1. CSi (space group P6$_{3}$mc), lead occupying the silicon site at a triple Shockley fault with (5,3) stacking on the (0001) plane, 4H polytype, Zhdanov numbers counted towards the Si face, charge 0: HSE06 on r2SCAN geometries (VASP) (remark: not checked against measurements) segregation energy E$_{seg}$ from a hexagonal site in the bulk to the site nearest the stacking-fault plane (negative values indicate attraction) 0.048 eV, segregation energy at the most stable site near the fault (relative to the bulk hexagonal site, negative if bound) -0.005 eV